Computed values

At the r2SCAN+D3(BJ) level, GePTe3 [R-3, no. 148] (under biaxial strain of -3% in the (0001) plane) (remark: doubtful: it relaxed to a cell whose proportions differ from the given one's by over 8%) shows an E_strain of 11.59 meV atom⁻¹ and an average in-plane stress (σxx + σyy)/2 (tensile > 0) of -1.967 GPa. According to DFT-r2SCAN, Ba2LaTaO6 [R-3, no. 148] (under biaxial strain of +1.2% in the (10-10) plane) has an E_strain of 1.461 meV atom⁻¹ and an average in-plane stress (σxx + σyy)/2 (tensile > 0) of 1.843 GPa. According to DFT-HSE06, LiCd2AlS4 [I-42m, no. 121] has a calculated smallest direct gap of 3.414 eV and a direction-averaged hole mass mh (harmonic mean) of 0.562 m_e. According to DFT-r2SCAN, MgBe2Se2S [Cc, no. 9] has a conduction-band effective mass of 0.38 m_e. At the PET-MAD-S 1.6 (machine-learned potential) level, In2S2Te [I41md] shows a lowest zone-centre optic mode frequency (negative when imaginary) of 35.86 cm^-1, a κl,avg (300 K) of 1.409 W/(m·K), a lattice thermal conductivity perpendicular to the c axis at 300 K of 1.374 W/(m·K), a c-axis lattice thermal conductivity at 300 K of 1.480 W/(m·K) and a mean κ_lat of the monoisotopic crystal at T = 300 K of 1.415 W/(m·K). At the DFT-PBEsol level, Ca2CuIn [P4/mmm, no. 123] (keeping the Ca2AgIn lattice) (remark: doubtful) shows a Fermi velocity averaged over the Fermi surface of 4.730 10⁵ m/s. According to DFT-PBEsol, GeV2C2Sn [P3m1, no. 156] has a calculated band gap Eg of 0.00 eV. According to PET-OMat-S+D3(BJ) (machine-learned potential), antiperovskite Mg3NBi (under 20 GPa pressure) has a mean atomic volume of 14.1 A^3/atom. According to DFT-PBEsol, CuNbVO6 [P1, no. 1] has a Hill shear modulus of 22.34 GPa, a Young's modulus E in the Hill approximation of 53.56 GPa, a highest Γ-point phonon frequency of the simulation cell of 922.0 cm^-1, a largest single-site spin moment (m_max) of 0.574 μB, a ν_VRH of 0.199 and a longitudinal sound speed in the polycrystalline material of 3.754 km/s. At the DFT-PBEsol level, Mg4Co3PtSb4 [P-43m, no. 215] shows a heat of formation of -0.32 eV/atom. According to vdW-DF-cx, VWCN [P3m1, no. 156] (uniaxially strained by +1.6% along [11-20]) has a mean atomic volume of 9.6 A^3/atom. According to HISS+SOC, L21 ZrNi2Ga has a mean density of states in a window of roughly ±0.2 eV centred on EF of 0.531 states/eV per atom and a Fermi velocity averaged over the Fermi surface of 4.120 10⁵ m/s. According to LAK, SrCaAg2Cu2Si4 [C222, no. 21] (remark: doubtful: it includes the strain energy of another functional's geometry) has a mixing enthalpy with respect to I-4m2 SrAgCuSi2 and I-4m2 CaAgCuSi2 of 5.845 meV atom⁻¹. At the HSE12s level, Ni3PtAl4 [Pmmm, no. 47] (keeping the Ru3PtAl4 lattice) shows a mean density of states in a window of roughly ±0.2 eV centred on EF of 0.266 states/eV per atom. At the r2SCAN+rVV10 level, CoSn2I6 [C2/m, no. 12] (keeping the CoPb2I6 lattice) shows a lowest zone-centre optic mode frequency (negative when imaginary) of 18.30 cm^-1. At the N12 level, Ti6TaMoGe4 [C2/m] shows a mean density of states in a window of roughly ±0.4 eV centred on EF of 0.738 states/eV per atom.